formula; case; functional; remark; ¹⁷O quadrupole coupling constant (C_Q) [MHz]
amorphous phase of In-Ga-Zn-O with 1:1:4 cation stoichiometry; "O atom (bonded to 1 Ga and 3 Zn; 2.62 Å from the defect) at an O vacancy (charge 0; the missing O was bonded to 1 Ga and 3 Zn; nearest metals Zn at 1.5 Å, Ga at 1.6 Å, Zn at 2.2 Å, Zn at 2.6 Å and Zn at 2.8 Å)"; HSE06 on r²SCAN geometries; "such values missed their lab check; a learned potential made the glass; includes a lasting rearrangement of the glass"; -3.86